Computed values

Crystal	Symmetry	Case	Method	Remark	Result
zinc-blende InP	F-43m	Pd_i	r²SCAN+rVV10 with HSE06 band edges	a lower state may be missing	no-phonon line energy for electron trapping by the defect in charge state +1 1.16 eV; relaxation energy E_rel (electron capture, initial charge +1) 0.14 eV; avg. phonon energy (e⁻ capture at q = +1) 27 meV; lower limit of the Huang-Rhys parameter for electron capture at q = +1 5.2; classical barrier for electron capture by multiphonon emission at a center of charge +1 1.87 eV; full width at half maximum of the emission band at 300 K for electron capture at charge +1 0.21 eV
B3 AlAs	-	W_i	r²SCAN with HSE06 band edges	a lower state may be missing	zero-phonon transition energy for hole capture by the q = 0 defect 1.13 eV; Franck–Condon shift for hole capture at charge 0 0.19 eV; average phonon energy for hole capture in charge state 0 36 meV; lower limit of the Huang-Rhys parameter for hole capture at q = 0 5.2; classical activation energy for non-radiative capture of a hole by the defect with charge 0 1.17 eV; full width at half maximum of the emission band at 300 K for hole capture at charge 0 0.25 eV
alpha-AlF3	-	S_F	HSE06	not checked against measurements	zero-phonon transition energy for hole capture by the q = -1 defect 6.40 eV; Franck–Condon shift for hole capture at charge -1 1.50 eV; average phonon energy for hole capture in charge state -1 70 meV; lower limit of the Huang-Rhys parameter for hole capture at q = -1 21.3; classical activation energy for non-radiative capture of a hole by the defect with charge -1 4.00 eV; emission maximum assuming radiative hole capture by a center of charge -1 4.90 eV
4H-SiC	-	Li_C, site 2a, first coordination shell 4 × Si, average site–Si distance 1.89 Å	DD-RSH-CAM	a charge may not be stable	no-phonon line energy for electron trapping by the defect in charge state +2 1.75 eV; relaxation energy E_rel (electron capture, initial charge +2) 0.55 eV; avg. phonon energy (e⁻ capture at q = +2) 53 meV; lower limit of the Huang-Rhys parameter for electron capture at q = +2 10.5; classical barrier for electron capture by multiphonon emission at a center of charge +2 0.65 eV; Eem (radiative e⁻ capture, initial charge +2) 1.20 eV